Calculated properties

OsTe2 (Pnnm), holes; HSE06 + spin-orbit coupling; maximum PF/τ at 300 K: 8.6 ×10¹⁰ W/(m K² s); maximum PF/τ at 600 K: 27 ×10¹⁰ W/(m K² s); maximum PF/τ at 900 K: 47 ×10¹⁰ W/(m K² s)
Ba1 O4 Y2 (Pnma), conduction electrons; HSE06 + spin-orbit coupling; maximum PF/τ at 300 K: 4.0 ×10¹⁰ W/(m K² s); maximum PF/τ at 600 K: 11 ×10¹⁰ W/(m K² s); maximum PF/τ at 900 K: 20 ×10¹⁰ W/(m K² s)
HfRh3B (Pm-3m), electrons; HSE06 + spin-orbit coupling; maximum power factor divided by relaxation time at 600 K with a Seebeck coefficient magnitude of at least 100 μV/K: 8.6 ×10¹⁰ W/(m K² s)
Sr2Hf3O8 (C2/m), holes; HSE06 + spin-orbit coupling; maximum PF/τ at 300 K: 12 ×10¹⁰ W/(m K² s); maximum PF/τ at 600 K: 18 ×10¹⁰ W/(m K² s); maximum PF/τ at 900 K: 20 ×10¹⁰ W/(m K² s)
Sr(OH)Cl·4H2O (P-1), electrons; HSE06 + spin-orbit coupling; maximum PF/τ at 300 K: 3.0 ×10¹⁰ W/(m K² s); maximum PF/τ at 600 K: 8.2 ×10¹⁰ W/(m K² s); maximum PF/τ at 900 K: 15 ×10¹⁰ W/(m K² s)
Hg4Se3S (Pmn21), electrons; r²SCAN + spin-orbit coupling (remark: The undoped crystal's own electrons and holes change the coefficient by 10 μV/K or more up to 10¹⁸ per cm³ at 300 K, up to 10¹⁹ at 600 K and up to 10¹⁹ at 900 K, and the second set's often at heavier doping and lower temperature too. Those values hang on the gap, and on giving electrons and holes the same relaxation time. r2SCAN usually makes a gap too narrow. HSE06 gives these bands a gap of 0.01 eV); maximum PF/τ at 300 K: 0.98 ×10¹⁰ W/(m K² s); maximum PF/τ at 600 K: 2.5 ×10¹⁰ W/(m K² s); maximum PF/τ at 900 K: 4.7 ×10¹⁰ W/(m K² s)
YCuHfS4 (Imma), electrons; HSE06 + spin-orbit coupling; maximum power factor divided by relaxation time at 300 K with a Seebeck coefficient magnitude of at least 100 μV/K: 2.2 ×10¹⁰ W/(m K² s); maximum power factor divided by relaxation time at 600 K with a Seebeck coefficient magnitude of at least 100 μV/K: 6.2 ×10¹⁰ W/(m K² s); maximum power factor divided by relaxation time at 900 K with a Seebeck coefficient magnitude of at least 100 μV/K: 16 ×10¹⁰ W/(m K² s)
CaZrN2 (R-3m), electrons; HSE06 + spin-orbit coupling; maximum PF/τ at 300 K: 10 ×10¹⁰ W/(m K² s); maximum PF/τ at 600 K: 28 ×10¹⁰ W/(m K² s); maximum PF/τ at 900 K: 50 ×10¹⁰ W/(m K² s)
Ba1 Cu1 F1 S1 (P4/nmm), conduction electrons; r²SCAN + spin-orbit coupling; maximum PF/τ at 300 K: 3.9 ×10¹⁰ W/(m K² s); maximum PF/τ at 600 K: 10 ×10¹⁰ W/(m K² s); maximum PF/τ at 900 K: 20 ×10¹⁰ W/(m K² s)
In1 S3 Sc1 (Cmc2_1), hole transport; r²SCAN + spin-orbit coupling; maximum PF/τ at 300 K: 4.6 ×10¹⁰ W/(m K² s); maximum PF/τ at 600 K: 12 ×10¹⁰ W/(m K² s); maximum PF/τ at 900 K: 21 ×10¹⁰ W/(m K² s)
Nb2 O11 P2 Sr1 (R-3m), conduction electrons; HSE06 + spin-orbit coupling; maximum PF/τ at 300 K: 29 ×10¹⁰ W/(m K² s); maximum PF/τ at 600 K: 62 ×10¹⁰ W/(m K² s); maximum PF/τ at 900 K: 86 ×10¹⁰ W/(m K² s)
AgAl5Te8 (P-42m), electrons; HSE06 + spin-orbit coupling; maximum power factor divided by relaxation time at 300 K with a Seebeck coefficient magnitude of at least 100 μV/K: 12 ×10¹⁰ W/(m K² s)